formula, symmetry, case, functional, remark, result
LiMgPtSb, F-43m, "neutral Pt-on-Sb antisite, 32-atom cell", r²SCAN, -, DOS within ~0.4 eV of EF 0.190 states/eV per atom
Ag14GaGe, Amm2, "neutral Ga interstitial, 32-atom cell", r²SCAN, -, DOS within ~0.4 eV of EF 0.244 states/eV per atom
Al2Mg3Se6, "R3, no. 146", "Cu_Mg defect, sublattice concentration 1/9", DD-r2SCANH, -, computed largest Eg near the Fermi energy 2.009 eV; computed E_LUMO − E_HOMO 1.774 eV; total spin magnetic moment of the cell 1 μB; maximum atom-resolved spin moment 0.360 μB
AgAsCs2, "Cmcm, no. 63", "Vac_Ag (q = 0) defect, supercell of 32 atoms", r2SCAN+D4, -, total spin magnetic moment of the cell 1 μB; maximum atom-resolved spin moment 0.223 μB
As4CdGeSiZn, "I-4, no. 82", -, LDA+U, -, computed Eg 0.56 eV
Mo2S8SnV, "P3m1, no. 156", -, r2SCAN+rVV10, -, DOS within ~0.4 eV of EF 0.137 states/eV per atom; spin polarization P close to the Fermi level -7.74 %; maximum atom-resolved spin moment 1.072 μB
Cd3S2Te, Imm2, "(010) surface, 12.8 Å film", GGA-PBEsol, -, electron affinity (EA) 4.38 eV
C6Nb5Ti, "C2/m, no. 12", -, HSE, -, DOS within ~0.4 eV of EF 0.266 states/eV per atom
Se4Zr5, "I4/m, no. 87", -, PET-MAD-S 1.6 (machine-learned potential), without LO-TO splitting, ω_max(Γ) 223 cm⁻¹
AsNi5Te2, -, "P_As defect in a sheet, sublattice concentration 1/4", r2SCAN+rVV10+SOC, -, work function 4.32 eV
Pt5Se8Te2, "P3m1, no. 156", -, optB88-vdW, -, DOS within ~0.4 eV of EF 0.342 states/eV per atom
AuBi, Fm-3m, "(110) surface, 18.6 Å film", r²SCAN, -, work function 4.50 eV
HfSe8TiV2, -, "Hf_V (q = 0) defect in a sheet, supercell of 36 atoms", BEEF-vdW, -, DOS within ~0.4 eV of EF 0.442 states/eV per atom
Ag6Au5Cu, "Immm, no. 71", "(001) slab, 18.1 Å thick film", r²SCAN, -, work function 4.61 eV
MoO6Sn2, "P42/mnm, no. 136", "S_O defect (site 1 of 2), sublattice concentration 1/24", r²SCAN, -, total spin magnetic moment of the cell 8 μB; maximum atom-resolved spin moment 1.355 μB
K3NaZn2Sn2, Pm, "neutral K vacancy (site 3 of 3), 32-atom cell", r2SCAN+D3(BJ)-ATM, "doubtful: the moment doesn't fit the electron count, so bands are partly filled on this k-mesh", total spin magnetic moment of the cell 0.750 μB; maximum atom-resolved spin moment 0.071 μB
La3O8, P-31m, -, MACE-MPA-0 (machine-learned potential), -, volume 17.8 A^3/atom
BaCu2Rh, "R-3m, no. 166", "(11-20) slab, 4.3 Å thick film", r²SCAN, -, DOS within ~0.2 eV of EF 0.595 states/eV per atom
GaIr2Ti, "I4/mmm, no. 139", "(100) slab, 8.1 Å thick film", WC, doubtful, DOS within ~0.2 eV of EF 0.656 states/eV per atom
Zr5Ti3N8, P2/m, -, MGGAC, -, DOS within ~0.4 eV of EF 0.369 states/eV per atom
AuCuO2, "P21/m, no. 11", -, DFT-LDA, doubtful: it includes the strain energy of another functional's geometry, formation energy from the elements -0.39 eV atom⁻¹
Ca4InSnGe4, P4/m, -, MS-B86bl, doubtful: it includes the strain energy of another functional's geometry, formation energy from the elements -0.55 eV atom⁻¹
Al6Ru, "Cmcm, no. 63", -, GGA-PBEsol, -, DOS within ~0.4 eV of EF 0.280 states/eV per atom
BaFeO6Os, "P312, no. 149", -, CHGNet 0.3.0 (machine-learned potential), -, volume 15.5 A^3/atom